First-principles data

When PbSn2S3 (P-3m1, trigonal) (uniaxial strain ∥ [1-100]: -0.75%) is calculated with r2SCAN, the mean transverse strain is 0.223 %.
We ran PBEsol+D3 on SrCaAl2O5 (Cm, monoclinic) (remark: doubtful) and found that its hole mass (harmonic mean over directions) is 1.348 m_e.
We ran r2SCAN+rVV10 on Sn2H2Cl4 (P21/c) (at 2 GPa) and found that its calculated smallest direct gap is 3.515 eV.
We ran MACE-MPA-0 (machine-learned potential) on Ta3WC3 (R3m) and found that its volume is 12.0 Å³/atom.
When Ba2IrPtS6 (Fm-3m) is calculated with PBEsol, the volume is 21.5 Å³/atom.
When Ti2Ta5 (I4/mmm, tetragonal) ((100) biaxial strain, ε = -2.4%) is calculated with EAM (force field), the energy relative to the unstrained cell is 10.45 meV/atom and the mean in-plane stress, positive in tension is -3.806 GPa.
We ran LDA on Cs2CuMnI5Cl (Fmm2, orthorhombic) (↑↑ spin arrangement) and found that its largest spin moment on one atom is 3.758 μB.
When Hf2Si5C7 (R3m, rhombohedral) is calculated with PBEsol, the hole mass (harmonic mean over directions) is 0.709 m_e.
When SnSi7C2 (Cm) (-0.8% biaxial strain in the (001) plane) is calculated with r2SCAN, the density of states within about 0.2 eV of the Fermi level is 0.031 states/eV per atom, the energy relative to the unstrained cell is 1.679 meV/atom and the mean in-plane stress, positive in tension is -1.959 GPa.
We ran rVV10 on Mn2Rh3Ge (P-3m1, trigonal) (external pressure of 9 GPa) and found that its volume is 13.7 Å³/atom.
When GeSc4STe6 (P-3m1, trigonal) is calculated with r2SCAN+rVV10 (remark: doubtful: the gap is so narrow that the bands may be inverted), the mean electron mass is 0.80 m_e.
We ran r2SCAN-L on C15 ZrCo2 (Fd-3m) (+1.5% biaxial strain in the (001) plane) and found that its density of states within about 0.2 eV of the Fermi level is 1.316 states/eV per atom, its energy relative to the unstrained cell is 5.080 meV/atom and its mean in-plane stress, positive in tension is 4.157 GPa.
We ran r2SCAN-L on BaBiTe2F (C2/m, monoclinic) and found that its hole mass (harmonic mean over directions) is 1.337 m_e.
We ran PET-OMat-S+D3(BJ) (machine-learned potential) on C10H10Cl2CdN6O2 (P-1, triclinic) and found that its lowest optical phonon at the zone centre (negative if imaginary) is 35.85 cm⁻¹.
We ran HISS on Ti6Nb3FeRu2 (Cmmm, orthorhombic) and found that its calculated band gap is 0.00 eV.
We ran r2SCAN on Ta7Ni (I4/mmm, tetragonal) (external pressure of 1.5 GPa) and found that its lattice constant a is 4.551 Å, its lattice constant c is 13.17 Å, its density is 16.14 g/cm³, its mean distance to the nearest neighbour is 2.788 Å, its shortest distance from Ni to its first shell of neighbours is 2.781 Å and its longest distance from Ni to its first shell of neighbours is 2.781 Å.
We ran SevenNet-0 (machine-learned potential) on CdZn3S3Se (R3m, rhombohedral) and found that its volume is 18.3 Å³/atom.
When Pb3SnMgTe5 (R3m, rhombohedral) (uniaxial strain ∥ [11-20]: -3%) is calculated with vdW-DF2, the calculated band gap is 0.52 eV.
We ran mTASK on Sb2AsTe (C2/m, monoclinic) and found that its density of states within about 0.4 eV of the Fermi level is 0.476 states/eV per atom.
When K2Zn3Cd5P2As4 (Fmm2) is calculated with SevenNet-0 (machine-learned potential), the energy of formation is -0.23 eV/atom.
When Hf2NbVO8F2 (Cm, monoclinic) (external pressure of 4 GPa) is calculated with HSE06, the calculated band gap is 4.62 eV.
We ran rev-vdW-DF2 on Hf2VSe4Te2 (C2/m, monoclinic) and found that its calculated band gap is 0.00 eV.
We ran HSE06 on RuNi6Cu (P4/mmm, tetragonal) and found that its density of states within about 0.2 eV of the Fermi level is 0.359 states/eV per atom, its spin polarisation near the Fermi level is -32.37 % and its largest spin moment on one atom is 2.057 μB.
We ran PBEsol on In5AlP2As4 (P4mm) (+1% uniaxial strain along [110]) and found that its volume is 21.4 Å³/atom.
We ran PBEsol on InF3 (R-3c, rhombohedral) (remark: doubtful) and found that its lattice constant a is 5.406 Å and its lattice constant c is 14.44 Å. Measurements on InF3 (R-3c) find a = 5.419, c = 14.43 Å (VF3 type).
We ran r2SCAN on V10FeCo (I4/mmm, tetragonal) (remark: doubtful) and found that its density of states within about 0.4 eV of the Fermi level is 1.010 states/eV per atom, its spin polarisation near the Fermi level is -12.09 % and its largest spin moment on one atom is 1.852 μB.
When Hg3Zn2S5 (I-4m2) (+1% uniaxial strain along [001]) is calculated with r2SCAN, the hole mass (harmonic mean over directions) is 0.197 m_e, the energy relative to the unstrained cell is 0.252 meV/atom and the uniaxial stress, positive in tension is 0.380 GPa.
When PtNiGeSi (P4mm, tetragonal) is calculated with PBEsol, the density of states within about 0.2 eV of the Fermi level is 0.248 states/eV per atom, the mean Fermi velocity is 6.034 10⁵ m/s, the shear modulus (Hill average) is 59.65 GPa, the Young's modulus (Hill average) is 160.3 GPa, the elastic constant C11 is 188.4 GPa and the elastic constant C12 is 149.8 GPa.
We ran r2SCAN+D3(BJ)-ATM on Pd4In3 (R-3, rhombohedral) (uniaxial strain ∥ [1-100]: +2.25%) and found that its density of states within about 0.4 eV of the Fermi level is 0.350 states/eV per atom.
We ran LDA on ordered Sn0.75Ge0.25Se (R3m, rhombohedral) (uniaxial strain ∥ [0001]: +1%, transverse dimensions constant) (remark: doubtful: the gap is so narrow that the bands may be crossed or inverted) and found that its calculated band gap is 0.13 eV.
When Ag5CoSn2 (R3m) is calculated with r2SCAN (remark: doubtful: it includes the strain energy of another functional's geometry), the energy of formation is 0.17 eV/atom.
We ran PET-OMat-S (machine-learned potential) on CoAu3Ni3 (Imm2) and found that its lowest optical phonon at the zone centre (negative if imaginary) is 54.05 cm⁻¹.